Calculated properties

[GGA-PBEsol] NaGeO6I [P312], (0001) biaxial strain, ε = -2% (remark: without LO-TO splitting): highest zone-center phonon frequency = 706 cm-1
[GGA-PBEsol] Pb4Be2S3Se3 [C2/m] (remark: without LO-TO splitting): highest zone-center phonon frequency = 608 cm-1
[PET-MAD-S 1.6 (machine-learned potential)] CaCd2ZnTe4 [R3m] (remark: without LO-TO splitting): highest zone-center phonon frequency = 225 cm-1
[EAM (force field)] Pd3Au [I4/mmm], at 8 GPa (remark: without LO-TO splitting): highest zone-center phonon frequency = 210 cm-1
[BEEF-vdW] MoCo [P4/mmm], +1% biaxial strain in the (001) plane (remark: without LO-TO splitting): highest zone-center phonon frequency = 227 cm-1
[GGA-PBEsol] LaPtAuIn [R3m] (remark: without LO-TO splitting): highest zone-center phonon frequency = 162 cm-1
[r2SCAN+D3(BJ)-ATM] GaAsO3 [R3m] (remark: without LO-TO splitting): highest zone-center phonon frequency = 777 cm-1
[GGA-PBEsol] La2PdCuGe2 [P-6m2] (remark: without LO-TO splitting): highest zone-center phonon frequency = 233 cm-1
[optB88-vdW] β-SrBr2 (remark: without LO-TO splitting): highest zone-center phonon frequency = 118 cm-1
[GGA-PBEsol] PtLi2Cu4 [I4/mmm] (remark: without LO-TO splitting): highest zone-center phonon frequency = 507 cm-1
[r2SCAN meta-GGA] Ta4CuAgAl6 [C2/m] (remark: without LO-TO splitting): highest zone-center phonon frequency = 360 cm-1
[HSE06+D3] CaAl2S4 [R-3m] (remark: without LO-TO splitting): highest zone-center phonon frequency = 601 cm-1
[rVV10] tetragonal SnO, uniaxial [110] strain of -3% (remark: without LO-TO splitting): highest zone-center phonon frequency = 478 cm-1
[GGA-PBEsol] Ti4Mo3Rh [Pmmm] (remark: without LO-TO splitting): highest zone-center phonon frequency = 274 cm-1
[DFT-LDA] rutile SnO2, +3% biaxial strain in (100), no Poisson relaxation (remark: without LO-TO splitting): highest zone-center phonon frequency = 675 cm-1; vs expt.: unstrained SnO2 (rutile, P42/mnm): highest zone-centre phonon 782 cm⁻¹ (single crystal, B2g)
[GGA-PBEsol] Sc2PN [P4/mmm] (remark: without LO-TO splitting): highest zone-center phonon frequency = 459 cm-1